First-principles data

| Compound | Symmetry | Method | Result |
|---|---|---|---|
| Mo₅Al | C2/m | r²SCAN | main component Vzz of the EFG tensor at Al -0.62 ×10²¹ V/m²; asymmetry parameter η of the Al EFG tensor 0.66; size of the Al NMR quadrupolar coupling CQ 2.20 MHz; highest pure quadrupole resonance frequency of aluminum 0.614 MHz |
| Au₃Sb | Cmcm | r²SCAN | unscreened Drude plasma frequency ħω_p 5.64 eV; minimum unscreened ħω_p over polarizations 5.30 eV; lowest plasmon energy 12.28 eV; quasi-static Q_LSPR (−ε1/ε2) at 633 nm 0.64; fraction of incident sunlight absorbed by an opaque specimen 31 %; daylight transmittance of a 10 nm film 22 % |
| LaMgAl | P6₃mc | r²SCAN | average QTAIM atomic volume of La 27.1 Å3; average QTAIM atomic volume of Mg 10.2 Å3; average QTAIM atomic volume of Al 44.3 Å3 |
| BaSrCaAg | P4mm | r²SCAN | per-atom electron population of the occupied Ba(5p) states 6.0; EF-referenced center of mass of the occupied Ba 5p partial DOS -14.46 eV; per-atom electron population of the occupied Ag(4d) states 9.9; EF-referenced center of mass of the occupied Ag 4d partial DOS -4.86 eV |
| FeCo₂Ir | P4/mmm | r²SCAN | orbital-resolved DOS at EF for Fe 3d (eV⁻¹ per Fe atom) 0.65; orbital-resolved DOS at EF for Co 3d (eV⁻¹ per Co atom) 0.53; orbital-resolved DOS at EF for Ir 5d (eV⁻¹ per Ir atom) 0.65 |
| ZrTi₂Ir₃ | P4/mmm | r²SCAN | average QTAIM atomic volume of Zr 13.5 Å3; average QTAIM atomic volume of Ti 8.6 Å3; average QTAIM atomic volume of Ir 21.3 Å3 |
| TiCl₄·5H₂O | C2/c | r2SCAN+rVV10 | energy separation between the two highest valence bands 0.00 eV |
| Mg₆In₅Ga | C2/m | r²SCAN | width of the photon-energy range with hyperbolic dispersion 0.00 eV; mean imaginary dielectric constant ε₂ due to interband transitions at wavelengths of 800 to 2500 nm 39 |